| Crystal | System | Theory | Remark | Bader charge on Si at the site of attack [e] | Bader charge q(Si) of the leaving atom [e] |
|---|---|---|---|---|---|
| amorphous hydrogenated silicon with 10 at.% hydrogen content (simulated as H12Si108) | reaction Si-Si + CH3OH → Si-OCH3 + H-Si of one molecule with one Si-Si bond, at one 2.47 Å bond picked for a low transition state, with the attacked Si bonded to 4 Si, and the leaving Si to 4 Si at angles of 102°, 104° and 135° to the bond, before the molecule comes | r2SCAN+rVV10 | a learned potential made the glass | 0.05 | 0.11 |